| Formula | Space group | System | Functional | Remark | Result |
|---|---|---|---|---|---|
| Mn2TiS4 | #8 | - | DFT-HSE06 | - | density of states within about 0.2 eV of the Fermi level 0.109 states/eV per atom; spin polarisation near the Fermi level -14.35 %; largest spin moment on one atom 3.843 μB |
| Sc5PS4 | #71 | (010) surface plane, 10.3 Å film | HISS | - | density of states within about 0.2 eV of the Fermi level 0.498 states/eV per atom |
| TaPt | - | thin film exposing the (110) face, about 9 Å thick ({11-22} on the underlying hexagonal axes), with Pd for the outermost Pt | DFT-HSE06 | - | density of states within about 0.2 eV of the Fermi level 0.531 states/eV per atom |
| TiV6Mn2 | #12 | (100) surface plane, 17.6 Å film | r2SCAN+rVV10 | - | density of states within about 0.2 eV of the Fermi level 1.061 states/eV per atom |
| ZrNi4P2 | #136 | (001) surface plane, 3.5 Å film | r2SCAN+rVV10 | - | density of states within about 0.2 eV of the Fermi level 0.779 states/eV per atom |
| MgLaNiAl | Cmc21 | (110) surface, 11.9 Å film | HISS+SOC | - | density of states within about 0.2 eV of the Fermi level 0.443 states/eV per atom |
| hexagonal C40 titanium disilicide | - | (0001) surface plane, 10.9 Å film | WC | - | density of states within about 0.2 eV of the Fermi level 0.486 states/eV per atom |
| Y3AgAl3Ge2 | #189 | (10-10) surface plane, 18.1 Å film | DFT-PBEsol | - | density of states within about 0.2 eV of the Fermi level 0.459 states/eV per atom |
| CrMn2Co | #123 | (110) surface plane, 6.0 Å film | DFT-r2SCAN | doubtful | density of states within about 0.2 eV of the Fermi level 0.604 states/eV per atom; spin polarisation near the Fermi level -29.06 %; largest spin moment on one atom 3.427 μB |
| Ba6NiCu | #163 | (10-10) surface plane, 13.2 Å film | DFT-PBEsol | - | density of states within about 0.2 eV of the Fermi level 0.968 states/eV per atom |
| Ru2AlSi | #123 | (110) surface plane, 8.3 Å film | MS-B86bl | doubtful | density of states within about 0.2 eV of the Fermi level 0.559 states/eV per atom |
| CuNb2Se6 | C2/m | sheet, 1 layer | r2SCAN+D3(BJ) | - | density of states within about 0.2 eV of the Fermi level 0.386 states/eV per atom |
| PdAu4In | C2/m | (100) surface, 8.7 Å film | DFT (LDA) | doubtful | density of states within about 0.2 eV of the Fermi level 0.535 states/eV per atom |
| BaNiSnGe2 | #107 | (100) surface plane, 4.6 Å film | DFT-PBEsol | - | density of states within about 0.2 eV of the Fermi level 0.662 states/eV per atom |
| BaMg | - | thin film exposing the (101) face, about 12 Å thick, with Sr for the outermost Ba | v2-sregTM | - | density of states within about 0.2 eV of the Fermi level 0.943 states/eV per atom |
| Pt2Ag | - | thin film exposing the (11-20) face, about 12 Å thick ({110} on the underlying cubic axes) | rev-vdW-DF2 | - | density of states within about 0.2 eV of the Fermi level 1.148 states/eV per atom |
| K2Pd2CoS4 | #69 | (110) surface plane, 5.3 Å film | DFT (LDA) | - | density of states within about 0.2 eV of the Fermi level 0.718 states/eV per atom; spin polarisation near the Fermi level -16.93 %; largest spin moment on one atom 1.377 μB |
| TiCoNiZn | #216 | (110) surface plane, 4.1 Å film | OFR2 | - | density of states within about 0.2 eV of the Fermi level 0.695 states/eV per atom |
| CaMg4La5 | #123 | (110) surface plane, 5.6 Å film | DFT-r2SCAN | - | density of states within about 0.2 eV of the Fermi level 1.108 states/eV per atom |
| V2Sn | #139 | (100) surface plane, 4.8 Å film | mBEEF | - | density of states within about 0.2 eV of the Fermi level 0.880 states/eV per atom |
| AuAg4 | I4/mmm | (110) surface, 8.1 Å film | DFT-r2SCAN | doubtful | density of states within about 0.2 eV of the Fermi level 0.297 states/eV per atom |
| Cu2NiO3 | #59 | (010) surface plane, 14.0 Å film | DFT-PBEsol | not the ground state | density of states within about 0.2 eV of the Fermi level 0.634 states/eV per atom; spin polarisation near the Fermi level -6.20 %; largest spin moment on one atom 1.336 μB |
| CeSF | P4/nmm | - | DFT-HSE06 | doubtful: the run may have ended in a false, metastable or unconverged electronic or spin state | density of states within about 0.2 eV of the Fermi level 0.833 states/eV per atom; spin polarisation near the Fermi level 99.14 %; largest spin moment on one atom 0.900 μB |
| Au5Zn2 | #15 | (001) surface plane, 11.0 Å film | GAM | - | density of states within about 0.2 eV of the Fermi level 0.290 states/eV per atom |